Calculated properties

Task: estimate the r2SCAN meta-GGA result for PbSi₆CGe₆ (space group Cm, No. 8) (+1% (001) biaxial strain).
Answer: cell parameter a 16.97 Å, unit-cell parameter b 3.882 Å, lattice constant c 9.512 Å, D_calc 4.722 g/cm³, mean nearest-neighbour (NN) spacing 2.297 Å and min. Si–1NN distance 1.939 Å

Q: What does r2SCAN meta-GGA give for Nb3Co2NiSi3 (space group P3m1) (+2% uniaxial strain along [0001])?
A: The cell parameter a is 3.831 Å, the lattice constant c is 10.76 Å, the D_calc is 6.553 g/cm³, the mean nearest-neighbour (NN) spacing is 2.394 Å, the min. Co–1NN distance is 2.361 Å and the first-shell Co bond distance (max.) is 3.003 Å.

Q: What does GGA-PBEsol give for Sc₆FeAg₂ (space group Amm2, No. 38)?
A: The cell parameter a is 3.495 Å, the unit-cell parameter b is 13.86 Å, the lattice constant c is 7.470 Å, the D_calc is 4.968 g/cm³, the mean nearest-neighbour (NN) spacing is 2.704 Å and the min. Fe–1NN distance is 2.528 Å.

Task: estimate the HSE06 hybrid DFT result for CdZrF6 (space group P-31c) (-1% biaxial strain in the (0001) plane).
Answer: cell parameter a 5.534 Å, lattice constant c 10.26 Å, D_calc 3.878 g/cm³, mean nearest-neighbour (NN) spacing 2.042 Å, min. Cd–1NN distance 2.243 Å and first-shell Cd bond distance (max.) 2.243 Å